{"compound": "tetragonal SnO2(100) covered by tetragonal TiAl(101), fit 4", "method": "r2SCAN+rVV10", "shortest interatomic distance across the interface [Å]": 1.84, "interface dipole Δ [eV]": -1.54}
{"compound": "hexagonal BN(0001) covered by hexagonal Nb2GaC(0001)", "method": "r2SCAN+rVV10", "shortest interatomic distance across the interface [Å]": 2.25, "interface dipole Δ [eV]": 1.67}
{"compound": "monoclinic ZrO2(111) covered by fcc Al(100)", "method": "r2SCAN+rVV10", "shortest interatomic distance across the interface [Å]": 1.81, "interface dipole Δ [eV]": 0.989}
{"compound": "P63/mmc Hf(0001) on 4H SiC(0001)A, fit 2", "method": "r2SCAN+rVV10", "shortest interatomic distance across the interface [Å]": 2.02, "interface dipole Δ [eV]": -0.658}
{"compound": "tetragonal AlGaAs2(100) [zincblende (110)] covered by orthorhombic CuTe(001)", "method": "r2SCAN+rVV10", "shortest interatomic distance across the interface [Å]": 3.69, "interface dipole Δ [eV]": -0.246}
{"compound": "tetragonal CuAlS2(101) covered by hexagonal Ti(0001)", "method": "r2SCAN+rVV10", "shortest interatomic distance across the interface [Å]": 2.42, "interface dipole Δ [eV]": 0.189}
{"compound": "vacancy-ordered double perovskite Cs2ZrCl6(111) covered by 1T'-MoTe2(001)", "method": "r2SCAN+rVV10", "shortest interatomic distance across the interface [Å]": 3.75, "interface dipole Δ [eV]": 0.215}
{"compound": "R-3c Al2O3(01-12) on P3121 GeO2(10-11)", "method": "r2SCAN+rVV10", "shortest interatomic distance across the interface [Å]": 1.77}
{"compound": "perovskite LaRhO3(110) covered by hexagonal Ti(10-10)", "method": "r2SCAN+rVV10", "shortest interatomic distance across the interface [Å]": 1.92, "interface dipole Δ [eV]": 1.02}
{"compound": "Fm-3m Au(111) on Fm-3m Li2Te(111)", "method": "r2SCAN+rVV10", "shortest interatomic distance across the interface [Å]": 2.51, "interface dipole Δ [eV]": 1.98}
{"compound": "R-3c Ti2O3(11-20) on Amm2 La4O4Se3(010)", "method": "r2SCAN+rVV10", "shortest interatomic distance across the interface [Å]": 1.98, "interface dipole Δ [eV]": 2.06}
{"compound": "rock-salt LiH(100) covered by hexagonal NbN(10-10)", "method": "r2SCAN+rVV10", "shortest interatomic distance across the interface [Å]": 1.96, "interface dipole Δ [eV]": 1.24}
{"compound": "cubic GaN(100) covered by cubic Fe(100)", "method": "r2SCAN+rVV10", "shortest interatomic distance across the interface [Å]": 1.91, "interface dipole Δ [eV]": -3.30}
{"compound": "cubic Si(111) covered by hexagonal BN(0001), fit 2", "method": "r2SCAN+rVV10", "shortest interatomic distance across the interface [Å]": 2.97}
{"compound": "I41/amd Mo2N(001) on Pnma SrSnO3(010)", "method": "r2SCAN+rVV10", "shortest interatomic distance across the interface [Å]": 2.15, "interface dipole Δ [eV]": 0.0144}
{"compound": "P63/mmc Cr2AlC(0001) on F-43m AlSb(111)A, fit 3", "method": "r2SCAN+rVV10", "shortest interatomic distance across the interface [Å]": 2.51, "interface dipole Δ [eV]": 0.711}
{"compound": "I4/mmm Gd2BiO2(101) on Pbcn BiVO4(010)", "method": "r2SCAN+rVV10", "shortest interatomic distance across the interface [Å]": 2.27, "interface dipole Δ [eV]": -2.86}
{"compound": "InSe(0001) (P6_3/mmc) covered by rutile RuO2(101)", "method": "r2SCAN+rVV10", "shortest interatomic distance across the interface [Å]": 2.78, "interface dipole Δ [eV]": 0.426}
{"compound": "Pm-3m NiAl(110) on Pnma SrHfO3(001)", "method": "r2SCAN+rVV10", "shortest interatomic distance across the interface [Å]": 1.81, "interface dipole Δ [eV]": 1.71}
{"compound": "cubic CaO(100) covered by hcp Lu(10-10)", "method": "r2SCAN+rVV10", "shortest interatomic distance across the interface [Å]": 2.18, "interface dipole Δ [eV]": 2.89}
{"compound": "orthorhombic Mg2SiO4(010) covered by fcc Al(111)", "method": "r2SCAN+rVV10", "shortest interatomic distance across the interface [Å]": 1.81, "interface dipole Δ [eV]": 1.33}
{"compound": "Pmmn Ag3Sn(100) on P63/mmc AgAlO2(11-20)", "method": "r2SCAN+rVV10", "shortest interatomic distance across the interface [Å]": 2.27, "interface dipole Δ [eV]": 0.706}
{"compound": "cubic BAs(111)A covered by fcc Au(111), fit 3", "method": "r2SCAN+rVV10", "shortest interatomic distance across the interface [Å]": 2.15, "interface dipole Δ [eV]": 0.0881}
{"compound": "Pm-3m PrCd(100) on Fm-3m Ar(100)", "method": "r2SCAN+rVV10", "shortest interatomic distance across the interface [Å]": 4.45, "interface dipole Δ [eV]": 0.351}